Computed values

MnS2 (space group P63mc), sheet, 2 layers; DFT (LDA); electronic density of states near the Fermi level (within about 0.2 eV) 0.516 states/eV per atom; spin polarisation in the vicinity of the Fermi level -16.87 %; largest local spin magnetic moment μ$_{spin}$ 2.567 Bohr magnetons
AuSn2 (space group C2/c), (001) surface, 8.6 Å film; HISS; electronic density of states near the Fermi level (within about 0.2 eV) 0.446 states/eV per atom
Ti$_2$Co$_2$Al (space group P4/mbm); vdW-DF3-opt2; electronic density of states near the Fermi level (within about 0.2 eV) 0.818 states/eV per atom
Sc$_4$GeS$_3$, thin (100)-oriented layer, ca. 8 Å thick; DFT-r2SCAN (remark: doubtful); electronic density of states near the Fermi level (within about 0.2 eV) 0.319 states/eV per atom
CaLa$_4$Y (space group P4/mmm); DFT-r2SCAN; electronic density of states near the Fermi level (within about 0.2 eV) 1.324 states/eV per atom
GdHg (space group Pm-3m), (110) surface, 15.7 Å film; DFT-r2SCAN; electronic density of states near the Fermi level (within about 0.2 eV) 0.810 states/eV per atom; spin polarisation in the vicinity of the Fermi level 19.16 %; largest local spin magnetic moment μ$_{spin}$ 7.506 Bohr magnetons
Y$_4$RuCu$_2$Zn (space group R$\bar{3}$m), (11$\bar{2}$0)-oriented surface, 9.7 Å thick film; DFT-PBEsol; electronic density of states near the Fermi level (within about 0.2 eV) 0.794 states/eV per atom
Zr2InAl (space group I4/mmm); optB88-vdW; electronic density of states near the Fermi level (within about 0.2 eV) 0.705 states/eV per atom; average Fermi velocity 4.357 10⁵ m/s
MgSc$_3$In$_2$, thin (110)-oriented layer, around 8 angstroms thick, outermost indium swapped out for gallium; DFT-HSE06; electronic density of states near the Fermi level (within about 0.2 eV) 0.798 states/eV per atom
EuRu$_2$As$_2$ (space group I4/mmm); DFT-PBEsol; electronic density of states near the Fermi level (within about 0.2 eV) 0.809 states/eV per atom; spin polarisation in the vicinity of the Fermi level 57.19 %; largest local spin magnetic moment μ$_{spin}$ 6.760 Bohr magnetons
Mn5Si (space group P4/mmm); DFT-r2SCAN (remark: doubtful: it relaxed to a cell whose proportions differ from the given one's by over 8%); electronic density of states near the Fermi level (within about 0.2 eV) 0.682 states/eV per atom; spin polarisation in the vicinity of the Fermi level -40.27 %; C11 71.34 GPa; C12 117.9 GPa; C13 66.37 GPa; C33 125.8 GPa
MgAgCuIn (space group F$\bar{4}$3m), (1 1 0)-oriented surface, 4.6 Å thick film; DFT-HSE06 (remark: doubtful); electronic density of states near the Fermi level (within about 0.2 eV) 0.275 states/eV per atom
SrZnSn$_2$ (space group P2$_1$/m), (0 1 0)-oriented surface, 6.8 Å thick film; DFT-HSE06; electronic density of states near the Fermi level (within about 0.2 eV) 0.479 states/eV per atom
Au$_2$Ag (space group Cmcm), (1 0 0)-oriented surface, 10.2 Å thick film; WC; electronic density of states near the Fermi level (within about 0.2 eV) 0.286 states/eV per atom
NbV$_2$Ga$_2$, thin (001)-oriented layer, approximately 10 Å in thickness, {110}-oriented in the parent tetragonal frame, tungsten in place of the outermost vanadium; DFT-HSE06 (remark: doubtful: the cells may be in different spin or electronic states, so their differences needn't come from the stated change); electronic density of states near the Fermi level (within about 0.2 eV) 0.683 states/eV per atom
Ta$_5$Ru$_6$Cu (space group Immm), (0 0 1)-oriented surface, 19.7 Å thick film; DFT-r2SCAN; electronic density of states near the Fermi level (within about 0.2 eV) 0.522 states/eV per atom